{"formula": "HfO2 (polar orthorhombic Pca2₁) doped with Ca on 3.12% of the cation sublattice and charge-balanced by vacancies on 1.56% of O sites", "case": "(111) thin film, in-plane biaxial strain -1%, one Hf31CaO63 quasirandom supercell, homogeneous ferroelectric switching with the path passing through the tetragonal polymorph", "xc": "r2SCAN+rVV10", "remark": "this method missed its lab check; real films switch at far lower fields", "intrinsic coercive field from the path's steepest slope (forward) [MV/cm]": 15.1, "intrinsic coercive field from the path's steepest slope (backward) [MV/cm]": 12.8}
{"formula": "α-cristobalite SiO2(101) terminated by 4.9 non-geminal single silanol groups per nm²", "case": "reaction O-H* + GaEt3 → O-GaEt2* + C2H6 (first ligand exchange), in-plane supercell area 1.63 nm²", "xc": "transition-state theory on ωB97M-V//r2SCAN+rVV10", "remark": "r2SCAN+rVV10 missed its lab check on barriers", "log10 of the rate constant of crossing the barrier in s⁻¹ (from the adsorbed state, 100 °C)": 2.2, "log10 of the rate constant of crossing the barrier in s⁻¹ (from the adsorbed state, 200 °C)": 4.5, "log10 of the rate constant of crossing the barrier in s⁻¹ (from the adsorbed state, 300 °C)": 5.9, "log10 of the rate constant of crossing the barrier in s⁻¹ (from the adsorbed state, 400 °C)": 7.0}
{"formula": "gas-phase ion-pair formation e⁻ + AlMe2(SiH3) → AlMe(SiH3)⁺ + CH3⁻ + e⁻", "xc": "PBE0-D3(BJ)//ωB97X-D3(BJ)", "remark": "not checked against measurements", "thermochemical threshold energy at 0 K [eV]": 9.64}
{"formula": "low-density amorphous InGaZnO4 (5.24 g/cm³)", "case": "O atom (bonded to 3 In and 1 Zn; 3.96 Å from the defect) at interstitial H (charge +1; as a hydroxyl; nearest metals In at 2.6 Å, Zn at 2.6 Å, Ga at 2.7 Å, In at 2.8 Å and Zn at 2.8 Å)", "xc": "LAK on r2SCAN geometries", "remark": "such values missed their lab check; a learned potential made the glass", "quadrupole coupling C_Q of ¹⁷O [MHz]": 2.05}
{"formula": "[Pb(H2O)6]²⁺ + C5H7O2⁻ = [Pb(C5H7O2)(H2O)3]⁺ + 3 H2O (aqueous)", "case": "ligand, in any protonation state: acetylacetonate", "xc": "r2SCAN-D4/SMD//B3LYP-D4 with no outer waters", "remark": "the same calculation in ωB97M-V/SMD missed its lab check; the method's mean absolute error on like measurements is 8.8 log units", "log10 of the binding constant at 25 °C": 13.4}
{"formula": "an isolated pair of neutral Hf and Ir atoms", "case": "lowest electronic state found", "xc": "scalar-relativistic r2SCAN", "highest occupied orbital energy (1.6 Å apart) [eV]": -3.62, "highest occupied orbital energy (1.8 Å apart) [eV]": -3.82, "highest occupied orbital energy (2 Å apart) [eV]": -4.06}
{"formula": "β-Si3N4(0001) with a mixed termination of 6.0 NH2 nm⁻² and 6.0 NH nm⁻²", "case": "etch step (*N)2(*NH)SiH + HF(g) → (*N)2(*NH)SiF + H2(g) (HF replacing H), A_cell = 1.50 nm²", "xc": "HSE06-D3(BJ)//r2SCAN+rVV10 with a CCSD(T) cluster correction", "remark": "not checked against measurements", "adsorption energy before reaction (negative if bound) [eV]": -0.45, "reaction energy (from the separated reactants to the separated products) [eV]": -1.52, "reaction energy (from the separated reactants to the adsorbed products, before desorption) [eV]": -1.60, "desorption energy of the gaseous product [eV]": 0.08}
{"formula": "an O vacancy near the interface of amorphous SiO2 on amorphous InGaZnO4 (model 2)", "case": "6.6 Å into the amorphous InGaZnO4 from interface 1, total charge 0, reaction: the O vacancy + H2 → 2 H on its cations", "xc": "HISS", "remark": "one path at one site in one model; not checked against measurements", "energy of the initial state relative to the neutral site alone and H2 in the gas [eV]": 0.48, "energy of the transition state relative to the neutral site alone and H2 in the gas [eV]": 1.77, "energy of the final state relative to the neutral site alone and H2 in the gas [eV]": -0.43}
{"formula": "4H-SiC", "case": "B in an interstitial position, 4H polytype, charge +2, spin 1/2, about C3v symmetry, nucleus: Si with 4 C at 1.88 to 1.91 Å, 3.93 Å from the atom with the most spin, mean of 3 alike", "xc": "HSE06", "remark": "the isotropic part lacks core polarization", "isotropic ²⁹Si hyperfine coupling a [MHz]": -6.79, "axial ²⁹Si hyperfine coupling b (A∥ = a + 2b) [MHz]": -0.37}
{"formula": "Cu (111), bare", "case": "reaction [C5H7O2]* + MoO2Cl2 → Cl* + [C5H7O2]MoO2Cl* at a full inhibitor layer of acetylacetone (enol) (bound by Hacac → C5H7O2* + ½ H2; 2.7 per nm²), in-plane cell area 1.48 nm²", "xc": "rev-vdW-DF2//r2SCAN+rVV10", "remark": "not checked against measurements", "reaction energy (from the separated reactants to the adsorbed products) [eV]": -0.84}
{"formula": "orthorhombic Hf0.5Zr0.5O2(100) slab supported on non-crystalline SiO2", "case": "Hf atom (bonded to 6 O at 2.10 to 2.18 Å; 2.2 Å from the defect's centre; 4.1 Å into the orthorhombic Hf0.5Zr0.5O2 from the interface) at an O vacancy (charge +1; spin moment 1 μB; 3.0 Å into the orthorhombic Hf0.5Zr0.5O2 from the interface) in a stack", "xc": "PBEsol ΔSCF on HSE06 geometries", "remark": "atoms' shifts narrowly missed their lab check; one small model of the interface; the alloy is an ordered stand-in; the frozen core made Hf's shifts 21% too large in test molecules", "initial-state part of the Hf 4f shift (relative to the same atom without the defect) [eV]": 0.35, "final-state (screening) part of the Hf 4f shift (relative to the same atom without the defect) [eV]": -0.40}
{"formula": "Cl⁻ production by DEA to gas-phase SbCl2(SH) with SbCl(SH) as the neutral fragment", "xc": "PBE0-D3(BJ)//ωB97X-D3(BJ)", "remark": "not checked against measurements", "thermochemical threshold energy at 0 K [eV]": -0.18}